Calculated properties

| compound | space group | system | functional | remark | net p spin on the atom (in its PAW sphere) [electrons] |
|---|---|---|---|---|---|
| alpha-aluminium oxide | - | pair made of a C dopant on an O site and a Cu interstitial, charge 0, spin 1/2, about C1 symmetry, nucleus: O with 4 Al at 1.88 to 2.12 Å and 1 Cu at 2.06 Å, 2.06 Å from the atom with the most spin | HSE06 | - | 0.037 |
| monoclinic hafnium dioxide | P2₁/c | pair made of a Ca dopant on a Hf site and a Li interstitial, charge 0, spin 1/2, about C1 symmetry, nucleus: O with 3 Hf at 2.11 to 2.15 Å and 1 O at 2.29 Å, 2.29 Å from the atom with the most spin | HSE06 | this charge is never the stable one | 0.327 |
| HfZrO4 | Pc | N on O's site next to Si on Hf's site, polar orthorhombic phase, Hf and Zr in alternate (001) planes, charge +2, spin 1/2, on the O site with 2 Hf and 2 Zr at a mean 2.19 Å, about C1 symmetry, nucleus: O with 1 Si at 1.64 Å, 1 Hf at 2.16 Å and 1 Zr at 2.41 Å, 2.54 Å from the atom with the most spin | HSE06 | - | 0.013 |